| crystal | system | theory | remark | result |
|---|---|---|---|---|
| Ta-doped MgZnO<sub>2</sub> (Pmc2₁), 6.25% Ta_Mg, 1.3×10²¹ cm⁻³ | ordered alloy, periodic array of neutral dopants, at the undoped r2SCAN lattice, site symmetry 1, no spin-orbit coupling | TASK on r²SCAN geometries | not checked against measurements; another form is close in energy, and other methods may prefer it | ε<sub>F</sub> − ε<sub>c</sub> for the undoped host with a jellium background at matched electron concentration 1.032 eV |
| ZnO (P63mc) with I on 1.39% of the O sites (5.9×10²⁰ cm⁻³) | periodic array of neutral dopants, at the undoped r2SCAN lattice, no spin-orbit coupling | LAK on r²SCAN geometries | not checked against measurements | E<sub>F</sub> relative to the CB edge (undoped host, rigid bands, equal number of added electrons) 0.835 eV; DOS at the Fermi level in the rigid-band approximation (undoped host, same electron density) 1.4e+21 per eV per cm³ |
| cubic SrTiO<sub>3</sub> (Pm-3m) with Sb at 12.5% of the Ti positions and a dopant density of 2.1 × 10²¹ /cm³ | periodic charge-neutral doping, pristine r2SCAN lattice constants, SOC not included | HSE06 on r²SCAN geometries | not checked against measurements; forms that distort the whole host were lower | E<sub>F</sub> relative to the CB edge (undoped host, rigid bands, equal number of added electrons) 0.242 eV; DOS at the Fermi level in the rigid-band approximation (undoped host, same electron density) 1.5e+22 per eV per cm³ |
| GaP (F-43m) with Te on 6.25% of the P sites (1.5×10²¹ cm⁻³) | periodic array of neutral dopants, at the undoped r2SCAN lattice, no spin-orbit coupling | HSE06 on r²SCAN geometries | not checked against measurements | E<sub>F</sub> relative to the CB edge (undoped host, rigid bands, equal number of added electrons) 0.336 eV; DOS at the Fermi level in the rigid-band approximation (undoped host, same electron density) 8.9e+21 per eV per cm³ |
| Sb-doped anatase TiO<sub>2</sub> (I41/amd) with 3.12% of the Ti sites substituted (9.1×10²⁰ cm⁻³) | periodic charge-neutral doping, pristine r2SCAN lattice constants, SOC not included | TASK on r²SCAN geometries | not checked against measurements | E<sub>F</sub> − E<sub>CBM</sub> 0.295 eV |
| In_Mg-doped MgZnO<sub>2</sub> (Pmc2_1, 3.12% of Mg sites, 6.6×10^20 cm^-3) | ordered alloy, neutral dopants in a periodic supercell, undoped r2SCAN lattice parameters, without SOC | DFT-r2SCAN | not checked against measurements | E<sub>F</sub> − E<sub>CBM</sub> 0.675 eV |
| Zn<sub>2</sub>SnO<sub>4</sub> (P<sub>4122</sub>) with W/(W+Zn) = 3.12% (7.7×10²⁰ cm⁻³) | dopants: neutral and periodic, site neighbors: 6 O, lattice: undoped r2SCAN, site symmetry: 2, SOC: off | DFT-r2SCAN | not checked against measurements | E<sub>F</sub> relative to the CB edge (undoped host, rigid bands, equal number of added electrons) 0.966 eV; DOS at the Fermi level in the rigid-band approximation (undoped host, same electron density) 1.5e+21 per eV per cm³ |
| AlAs (F-43m) with 6.25% of the As atoms replaced by Se (1.4×10²¹ cm⁻³) | periodic charge-neutral doping, pristine r2SCAN lattice constants, SOC not included | HSE06 on r²SCAN geometries | not checked against measurements | E<sub>F</sub> relative to the CB edge (undoped host, rigid bands, equal number of added electrons) 0.499 eV; DOS at the Fermi level in the rigid-band approximation (undoped host, same electron density) 5e+21 per eV per cm³ |
| In<sub>2</sub>O<sub>3</sub>:Mo (Ia-3, [Mo] = 9.5×10²⁰ cm⁻³, 3.12% of In sites) | dopants: neutral and periodic, site neighbors: 6 O, lattice: undoped r2SCAN, site symmetry: -3, SOC: off | LAK on r²SCAN geometries | not checked against measurements; another form is close in energy, and other methods may prefer it; dopant states pin the Fermi level, so the carrier count is an estimate | E<sub>F</sub> − E<sub>CBM</sub> 0.362 eV |
| BP (F-43m) with 6.25% of the B atoms replaced by Si (2.7×10²¹ cm⁻³) | periodic charge-neutral doping, pristine r2SCAN lattice constants, SOC not included | HSE06 on r²SCAN geometries | not checked against measurements | E<sub>F</sub> relative to the CB edge (undoped host, rigid bands, equal number of added electrons) 0.476 eV; DOS at the Fermi level in the rigid-band approximation (undoped host, same electron density) 9.5e+21 per eV per cm³ |
| In<sub>2</sub>O<sub>3</sub>:Sb (Ia-3, [Sb] = 4.8×10²⁰ cm⁻³, 1.56% of In sites) | neutral dopant in a periodic supercell, site coordinated by 6 O, undoped r2SCAN lattice parameters, without SOC | TASK on r²SCAN geometries | not checked against measurements | ε<sub>F</sub> − ε<sub>c</sub> for the undoped host with a jellium background at matched electron concentration 1.119 eV |
| γ-InSe (R3m) with 2 % of the In atoms substituted by Si, i.e. 3.4×10²⁰ Si per cm³ | bulk, neutral dopants in a periodic supercell, site with 3 Se and 1 In neighbors below the layer midplane (along z), pristine r2SCAN+rVV10 lattice constants, 3m site symmetry, SOC neglected | TASK on r²SCAN+rVV10 geometries | not checked against measurements; another form is close in energy, and other methods may prefer it; the sampled k-points may miss some valleys | ε<sub>F</sub> − ε<sub>c</sub> for the undoped host with a jellium background at matched electron concentration 0.628 eV |
| Ce-doped MgZnO<sub>2</sub> (Pmc2₁), 12.5% Ce_Zn, 2.6×10²¹ cm⁻³ | ordered alloy, neutral dopants in a periodic supercell, undoped r2SCAN lattice parameters, without SOC | LAK on r²SCAN geometries | not checked against measurements | E<sub>F</sub> − E<sub>CBM</sub> 1.339 eV |
| zinc-blende SiC (3C, F-43m) with 6.25% Se substitution on the C sublattice (3.0×10²¹ dopants/cm³) | periodic charge-neutral doping, pristine r2SCAN lattice constants, SOC not included | HSE06 on r²SCAN geometries | not checked against measurements | E<sub>F</sub> relative to the CB edge (undoped host, rigid bands, equal number of added electrons) 1.439 eV; DOS at the Fermi level in the rigid-band approximation (undoped host, same electron density) 7.9e+21 per eV per cm³ |
| Cl-doped rutile GeO<sub>2</sub> (P42/mnm) with 3.12% of the O sites substituted (2.2×10²¹ cm⁻³) | periodic charge-neutral doping, pristine r2SCAN lattice constants, SOC not included | TASK on r²SCAN geometries | not checked against measurements | E<sub>F</sub> − E<sub>CBM</sub> 1.395 eV |
| cubic SrTiO3 (Pm-3m) with W on 3.7% of the Ti sites (6.2×10²⁰ cm⁻³) | periodic array of neutral dopants, at the undoped r2SCAN lattice, no spin-orbit coupling | DFT-r2SCAN | not checked against measurements | E<sub>F</sub> relative to the CB edge (undoped host, rigid bands, equal number of added electrons) 0.166 eV; DOS at the Fermi level in the rigid-band approximation (undoped host, same electron density) 1.5e+22 per eV per cm³ |